{"compound": "V2Cd2BaO8", "space_group": "#142", "method": "r²SCAN+U", "bulk modulus [GPa]": 79}
{"compound": "CaY3Ti4O12", "space_group": "Pm", "method": "DFT-r2SCAN", "density [g/cm³]": 5.02, "energy above competing phases [meV/atom]": 12, "cohesive energy [eV/atom]": 6.88, "states at Fermi level [per eV per atom]": 0.13}
{"compound": "Ti3Sn5S12", "space_group": "Pm", "method": "evGW0 from r²SCAN", "least direct gap by evGW0 [eV]": 1.28}
{"compound": "ilmenite NiTiO3", "space_group": "R-3", "system": "ion: Cu, by: interstitial, directions: 1", "method": "a learned potential (on structures that it relaxed and DFT didn't)", "migration barrier for interstitial Cu along the easiest path, by a learned potential [eV]": 1.818}
{"compound": "Cu4S3I", "space_group": "#156", "method": "r²SCAN+rVV10", "formation energy [eV/atom]": -0.23}
{"compound": "NiSrGe", "space_group": "#62", "method": "DFT-r2SCAN", "density [g/cm³]": 5.38, "energy above competing phases [meV/atom]": -32, "cohesive energy [eV/atom]": 3.99, "states at Fermi level [per eV per atom]": 0.54}
{"compound": "Bi16Al31CoSb16", "space_group": "#5", "method": "r²SCAN+rVV10", "shear modulus [GPa]": 24, "Young's modulus [GPa]": 63}
{"compound": "Cu2GdLiSb2", "space_group": "#164", "method": "DFT-r2SCAN", "volume [Å³/atom]": 19.8}
{"compound": "Sr2InGe3", "space_group": "P3m1", "system": "(01-12) surface", "method": "DFT-r2SCAN", "surface energy [J/m2]": 0.49}
{"compound": "SnMgSb2", "space_group": "#122", "system": "(1 0 0) facet", "method": "r²SCAN+rVV10", "surface energy [J/m2]": 0.61}
{"compound": "CaRb2Cl4", "space_group": "#139", "method": "DFT-HSE06", "calculated band gap [eV]": 6.18}
{"compound": "CoNi3Si4", "space_group": "Pm", "system": "(011) surface, no spin", "method": "DFT-PBEsol", "surface energy [J/m2]": 1.98}
{"compound": "BaCdHf7O16", "space_group": "R3", "method": "r²SCAN0", "calculated least direct gap [eV]": 5.98, "density [g/cm³]": 9.38, "energy above competing phases [meV/atom]": 51}
{"compound": "Ga2Cd4HgSe8", "space_group": "#3", "method": "r²SCAN+rVV10", "shear modulus [GPa]": 16, "Young's modulus [GPa]": 43}
{"compound": "Mn6N5", "space_group": "#12", "method": "DFT-r2SCAN", "formation energy [eV/atom]": -0.58}
{"compound": "SnPbTe2", "space_group": "#166", "system": "(10-14) facet", "method": "band alignment in G0W0 (on r²SCAN's bands)", "remark": "about 0.5 eV less on a face of like energy", "ionisation energy by G0W0 [eV]": 4.92, "electron affinity by G0W0 at the most stable face [eV]": 4.23}